Simulation summary

Formula; Case; Functional; Remark; Nearest-neighbor distance of Ru [Å]
an extra Ru atom in amorphous TeO2; charge +1, mean over cells' lowest sites; DFT (r2SCAN); "this method missed its lab check; a learned potential made the glass"; 1.98
interstitial Ru in amorphous Y2O3; charge state 0, averaged over the lowest-energy site in each cell; DFT (r2SCAN); "this method missed its lab check; a learned potential made the glass"; 2.08